According to HSE06 on r²SCAN geometries, the nearest metal to an H on metal at an O vacancy holding one H (charge -1; with two electrons trapped on metals) in amorphous In-Ga-Zn oxide (In:Ga:Zn = 2:1:3) (remark: such values missed their lab check; a learned potential made the glass; most sites may ionize in a larger cell; some sites aren't minima in HSE06; some sites include a lasting rearrangement of the glass; most sites are probably less stable than at charge +1) has a mean absolute ⁶⁷Zn NQCC (C_Q) across 11 sites where that atom is Zn of 24.2 MHz, a minimum absolute nuclear quadrupole coupling constant C_Q of zinc-67 among 11 sites where that atom is zinc of 10.1 MHz, a ⁶⁷Zn NMR quadrupolar coupling magnitude abs(C_Q), highest of 11 Zn sites of 39.6 MHz, a standard deviation (1σ) of the magnitude of the ⁶⁷Zn quadrupolar coupling constant C_Q over 11 Zn sites of 8.5 MHz, a ⁶⁷Zn quadrupole coupling constant magnitude C_Q averaged over the 8 sites where the ⁶⁷Zn bonds to 3 O and 1 H of 24.4 MHz and a ⁶⁷Zn quadrupole coupling constant magnitude C_Q averaged over the 3 sites where the ⁶⁷Zn bonds to 4 O and 1 H of 23.8 MHz. According to HSE06 on r²SCAN geometries, the nearest metal to an H on metal at interstitial H (charge -1) in amorphous mixed oxide of indium, gallium and zinc in the atomic proportions 1:1:2 (remark: such values missed their lab check; a learned potential made the glass; some sites include a lasting rearrangement of the glass; most sites probably have a lower form) has a mean absolute ⁶⁷Zn NQCC (C_Q) across 22 sites where that atom is Zn of 21.5 MHz, a minimum absolute nuclear quadrupole coupling constant C_Q of zinc-67 among 22 sites where that atom is zinc of 5.9 MHz, a ⁶⁷Zn NMR quadrupolar coupling magnitude abs(C_Q), highest of 22 Zn sites of 44.4 MHz, a standard deviation (1σ) of the magnitude of the ⁶⁷Zn quadrupolar coupling constant C_Q over 22 Zn sites of 9.5 MHz, a ⁶⁷Zn quadrupole coupling constant magnitude C_Q averaged over the 16 sites where the ⁶⁷Zn bonds to 3 O and 1 H of 22.8 MHz and a ⁶⁷Zn quadrupole coupling constant magnitude C_Q averaged over the 5 sites where the ⁶⁷Zn bonds to 4 O and 1 H of 19.4 MHz. At the r2SCAN meta-GGA level, the nearest metal to an H on metal at an O vacancy holding one H (charge +1) in a-In-Zn-O (cation ratio In:Zn = 5:1) (remark: such values missed their lab check; a learned potential made the glass; some sites include a lasting rearrangement of the glass) shows a mean absolute ⁶⁷Zn NQCC (C_Q) across 7 sites where that atom is Zn of 16.1 MHz, a minimum absolute nuclear quadrupole coupling constant C_Q of zinc-67 among 7 sites where that atom is zinc of 12.6 MHz, a ⁶⁷Zn NMR quadrupolar coupling magnitude abs(C_Q), highest of 7 Zn sites of 20.6 MHz and a standard deviation (1σ) of the magnitude of the ⁶⁷Zn quadrupolar coupling constant C_Q over 7 Zn sites of 3.7 MHz.